When an isolated sheet of BiSbS3 is calculated with PBE+D3(BJ) (remark: doubtful: it includes the strain energy of another functional's geometry), the E_form is -0.3 eV atom⁻¹.
We ran r2SCAN on calcium palladium germanide (Ca2Pd3Ge) (R-3m) and found that its E_form is -0.8 eV atom⁻¹.
We ran MACE-MPA-0+D3(BJ) (machine-learned potential) on magnesium zinc telluride (MgZnTe2) (P3m1) and found that its E_form is -0.6 eV atom⁻¹.
When BiNbO4 (P-1) is calculated with r2SCAN, the E_form is -2.3 eV atom⁻¹.